compound  symmetry  functional  formation energy [eV per atom]  experiment
In3Li  No. 194  PBE  -0.14  -
ZnYGe  No. 187  r2SCAN  -0.75  -
WTa2H2  No. 139  r2SCAN  -0.14  -
Nb3Na4SbO12  No. 148  r2SCAN  -2.49  -
Bi2PbCd  No. 166  r2SCAN+rVV10  0.08  -
Ca3NaN  No. 160  r2SCAN  -0.49  -
Co2TaAl  Fm-3m  r2SCAN  -0.50  -
Na2InGaS4  I-4  r2SCAN+rVV10  -1.09  -
ThBe2H2  P-3m1  r2SCAN  -0.33  -
Hg3CuTe2I3  No. 1  r2SCAN+rVV10  -0.24  -
Rb4Au3  I-43d  r2SCAN  -0.26  -
BeThB  No. 194  r2SCAN  -0.21  -
PbNiY  No. 62  r2SCAN  -0.50  -
InYSrTe3  No. 12  HSE06  -1.39  -
PtRb2H3I3  No. 157  r2SCAN+rVV10  -0.78  -
LiGe2Cl3  No. 164  r2SCAN+D4  -1.12  -
β-calcium tetraborate  -  r2SCAN  -2.80  CaB4O7 (amorphous): formation enthalpy = -790.48 kcal/mol, or -2.8565 eV/atom
Be10P2Se7  No. 156  r2SCAN+rVV10  -0.74  -
SrLi4Sb2  No. 194  r2SCAN  -0.89  -
GaInSe3  No. 169  r2SCAN  -0.71  -
Al6CaLi  No. 225  r2SCAN  -0.08  -
Sc2NbCrC3  Cmcm  r2SCAN+rVV10  -0.57  -
MgCd7O8  P3m1  r2SCAN  -1.38  -
LaCsO2  No. 194  HSE06  -2.61  -